- amorphous SiO2 with 2.1 OSiMe3 and 2.1 OH per nm², F atom (in F5Mo; bonded to Mo; one of 5 alike) of reacted MoF6 (split into CH3F5Mo (with CH3 from the slab, with no bond to the surface) and F (on Si)), coverage 0.69 per nm²: r²SCAN on r²SCAN+rVV10 geometries (remark: one small patch, and a learned potential made the glass; the surface is metastable, as it has a lower form; other products may be lower; less sure, as electrons probably drifted into a level that the hole pulls down) final-state partial charge on F from Bader analysis, including the charge of the core hole 0.06 e, increase in the adsorbate's Bader electron population with the core hole (an overestimate of the charge transfer) 0.28
- bare m-HfO₂(001) surface, F atom (in F5W; bonded to W, and to 2 Hf of the surface) of reacted WF6 (split into F5OW (with O from the slab, on Hf) and F (on Hf)), coverage 0.95 per nm²: r²SCAN on r²SCAN+rVV10 geometries (remark: the surface is metastable, as it has a lower form; other products may be lower) F Bader charge (ground state) -0.73 e, final-state partial charge on F from Bader analysis, including the charge of the core hole -0.03 e, increase in the adsorbate's Bader electron population with the core hole (an overestimate of the charge transfer) 0.23
- Mo(110) (clean surface), F atom (in F3Si; bonded to Si, and to Mo of the surface; one of 2 alike) of reacted SiF4 (split into F3Si (on Mo) and F (on Mo)), coverage 0.89 per nm²: r²SCAN on r²SCAN+rVV10 geometries (remark: other products may be lower) F Bader charge (ground state) -0.86 e, final-state partial charge on F from Bader analysis, including the charge of the core hole -0.10 e, increase in the adsorbate's Bader electron population with the core hole (an overestimate of the charge transfer) 0.53
- Al₂O₃(0001) (α phase, clean surface), F atom (bonded to Mo; F-Mo 1.83 Å; one of 3 alike) of intact adsorbed MoF6, coverage 0.73 per nm²: r²SCAN on r²SCAN+rVV10 geometries (remark: partly dissociated, with a bond stretched by over 18%; at best metastable, as a reacted form is lower; a bond of the surface opens; less sure, as electrons probably drifted into a level that the hole pulls down) final-state partial charge on F from Bader analysis, including the charge of the core hole 0.06 e, increase in the adsorbate's Bader electron population with the core hole (an overestimate of the charge transfer) 0.38
- tantalum disilicide in P6₂22, F replacing Si at a stacking fault with (0001) fault plane, with a shift of 1/6[2-1-10]: DFT (r2SCAN) Bader charge of F at the site nearest the fault plane -0.80 e, distance between fluorine and its closest atom, for F on the site nearest the fault plane 2.18 angstrom, Bader charge on F in the bulk-like region far from the fault -0.80 e, d_NN(F) far from the fault 2.176 angstrom, ΔV_rel at a site remote from the fault plane 2.3 Å3
- 0.25 ML O(hcp)/Ru(0001)-(2×2), F atom (bonded to 3 Ru of the surface) of reacted SF4 (split into F3S (on Ru) and F (on Ru)), coverage 0.99 per nm²: r²SCAN on r²SCAN+rVV10 geometries (remark: other products may be lower) F Bader charge (ground state) -0.64 e, final-state partial charge on F from Bader analysis, including the charge of the core hole -0.04 e, increase in the adsorbate's Bader electron population with the core hole (an overestimate of the charge transfer) 0.48
- germanium, fluorine in an interstitial position complexed with a boron substitutional, at the measured lattice, charge 0, atom: F with 1 B at 1.50 Å and 1 Ge at 1.97 Å, part of the defect: DFT (r2SCAN) net Bader charge on F in the ground state -0.87 e
- 4H-silicon carbide, fluorine in an interstitial position, 4H polytype, charge +1, atom: F with 1 C at 1.50 Å and 1 Si at 1.68 Å, part of the defect: DFT (r2SCAN) net Bader charge on F in the ground state -0.80 e
- hydroxyl-covered monoclinic ZrO₂(1̄11) with a bridging OH density of 4.5 × 10¹⁴ cm⁻², F atom (in C2F3O2; bonded to C; one of 3 alike) of the adsorbed product of the step OH* + CF3COOH → O2CCF3* + H2O, coverage 0.75 per nm²: r²SCAN on r²SCAN+rVV10 geometries (remark: the product may have lower forms) F Bader charge (ground state) -0.66 e, final-state partial charge on F from Bader analysis, including the charge of the core hole 0.08 e, increase in the adsorbate's Bader electron population with the core hole (an overestimate of the charge transfer) 0.11
- an extra F atom in amorphous Ta2N, in one cell, at the most stable site, with nearby atoms Ta 2.15, Ta 2.19, Ta 2.26 Å away: DFT (r2SCAN) (remark: a learned potential made the glass) F Bader charge -0.82 e, F partial volume (approx.) 3.7 Å3, largest shift in a host atom's position (one tantalum atom) 0.23 angstrom
- fluorite calcium fluoride, interstitial fluorine complexed with a calcium vacancy, charge -1, atom: F with 1 F at 1.43 Å and 3 Ca at 2.73 to 2.74 Å, bonded to the defect's own F: DFT (r2SCAN) net Bader charge on F in the ground state -0.13 e, F Bader charge variation ΔQ with respect to the perfect lattice 0.72 e
- clean TiN(100) surface, F atom (in F5Mo; bonded to Mo, and to Ti of the surface; one of 4 alike) of the adsorbed product of the step MoF6 → MoF5* + F*, coverage 0.86 per nm²: r²SCAN on r²SCAN+rVV10 geometries (remark: the program warned about the relaxation's electronic state; may be in another magnetic state; the product may have lower forms; may include a change of magnetic state) final-state partial charge on F from Bader analysis, including the charge of the core hole -0.02 e, increase in the adsorbate's Bader electron population with the core hole (an overestimate of the charge transfer) 0.60
- Ni3Si in Pm-3m, F trapped at a vacancy of Si, F next to 12 Ni: DFT (r2SCAN) Bader charge on F -0.74 e, volume of the F atom's Bader basin 9.4 Å3
- Ir(111) (clean surface), F atom (bonded to Mo, and to Ir of the surface; one of 3 alike) of intact adsorbed MoF6, coverage 0.98 per nm²: r²SCAN on r²SCAN+rVV10 geometries (remark: partly dissociated, with a bond stretched by over 18%) F Bader charge (ground state) -0.63 e, final-state partial charge on F from Bader analysis, including the charge of the core hole -0.02 e, increase in the adsorbate's Bader electron population with the core hole (an overestimate of the charge transfer) 0.58, range (max − min) of F 1s shifts over like atoms in the initial-state approximation 0.35 eV
- Cu(111) (clean surface), F atom (bonded to 3 Cu of the surface; one of 2 alike) of reacted F2 (split into 2 × F (on Cu)), coverage 1.14 per nm²: r²SCAN on r²SCAN+rVV10 geometries (remark: other products may be lower) F Bader charge (ground state) -0.70 e, final-state partial charge on F from Bader analysis, including the charge of the core hole -0.06 e, increase in the adsorbate's Bader electron population with the core hole (an overestimate of the charge transfer) 0.38
- NH₂- and NH-covered beta-phase Si₃N₄(0001) (6.0 and 6.0 per nm², respectively), F atom (bonded to Ti; one of 2 alike) of intact adsorbed TiF4, coverage 0.67 per nm²: r²SCAN on r²SCAN+rVV10 geometries F Bader charge (ground state) -0.69 e, final-state partial charge on F from Bader analysis, including the charge of the core hole 0.02 e, increase in the adsorbate's Bader electron population with the core hole (an overestimate of the charge transfer) 0.17